{"formula": "Fm-3m ThSe(100) grown on P4/nmm LaSF(001)", "xc": "r2SCAN+rVV10", "remark": "this method failed a lab check: work of separation", "work of separation [J/m²]": 1.60}
{"formula": "P6₃/mmc AuSn(10-11) grown on Fd-3m ZnAl₂S₄(110)", "xc": "r2SCAN+rVV10", "remark": "this method failed a lab check: work of separation", "work of separation [J/m²]": 0.67}
{"formula": "Pb(111) on Si-ended RuSi(111) (caesium chloride structure)", "xc": "r2SCAN+rVV10", "work of separation [J/m²]": 1.27, "work of adhesion (at most twice the metal's surface energy) [J/m²]": 0.93, "contact angle [degrees]": 0, "spacing [Å]": 2.28}
{"formula": "Pnma Sr₃GeO(010) grown on I4₁/a ZrGeO₄(001)", "xc": "r2SCAN+rVV10", "work of separation [J/m²]": 1.36, "shortest distance across [Å]": 2.04, "interface dipole [eV]": -1.66}
{"formula": "P6/mmm TaB₂(10-11) grown on Fm-3m CaF₂(110)", "xc": "r2SCAN+rVV10", "remark": "this method failed a lab check: work of separation", "work of separation [J/m²]": 0.70}
{"formula": "R-3m CaCN2(01-12) on P4/nmm CaHBr(001)", "xc": "r2SCAN+rVV10", "work of separation [J/m²]": 0.23, "shortest distance across [Å]": 3.26, "interface dipole [eV]": 0.02}
{"formula": "R-3m NaHoS₂(0001) grown on R-3m RbErO₂(0001)", "xc": "r2SCAN+rVV10", "work of separation [J/m²]": 1.21, "shortest distance across [Å]": 2.33, "interface dipole [eV]": 2.13}
{"formula": "Pm-3m FeNi₃(100) grown on Pm-3m TlCl(100)", "xc": "r2SCAN+rVV10", "remark": "this method failed a lab check: work of separation", "work of separation [J/m²]": 0.69}
{"formula": "P6/mmm VB₂(10-12) grown on Pmmn Cu₃Al(001)", "xc": "r2SCAN+rVV10", "work of separation [J/m²]": 3.25, "shortest distance across [Å]": 2.09, "contact potential [eV]": -0.97}
{"formula": "Cmcm InVO4(001) on Pnma SnSe(100)", "xc": "r2SCAN+rVV10", "work of separation [J/m²]": 0.88, "shortest distance across [Å]": 2.14, "interface dipole [eV]": 0.35}
{"formula": "Pnma LaYO₃(110) grown on 6H SiC(0001)B", "xc": "r2SCAN+rVV10", "work of separation [J/m²]": 2.48, "shortest distance across [Å]": 1.61, "interface dipole [eV]": -3.05}
{"formula": "P6₃/m LaBr₃(11-20) grown on I4/mmm Ca₄As₂O(001)", "xc": "r2SCAN+rVV10", "work of separation [J/m²]": 0.25, "shortest distance across [Å]": 3.11, "interface dipole [eV]": 0.38}
{"formula": "P6₃/mmc Hf(10-10) grown on C2/c LiTa₃O₈(010)", "xc": "r2SCAN+rVV10", "remark": "this method failed a lab check: work of separation", "work of separation [J/m²]": 2.90}
{"formula": "ZrO₂(001) (tetragonal zirconia type) covered by Al(111)", "xc": "r2SCAN+rVV10", "remark": "this method failed its lab check", "work of separation [J/m²]": 1.32, "work of adhesion (at most twice the metal's surface energy) [J/m²]": 1.32, "contact angle [degrees]": 74}
{"formula": "Pm-3m PrMg(110) on Fm-3m NaI(110)", "xc": "r2SCAN+rVV10", "remark": "this method failed a lab check: work of separation", "work of separation [J/m²]": 0.53}
{"formula": "P-3m1 Tm₂O₂S(0001) grown on R-3 CaSnO₃(0001)", "xc": "r2SCAN+rVV10", "work of separation [J/m²]": 0.77, "shortest distance across [Å]": 2.30, "interface dipole [eV]": 2.97}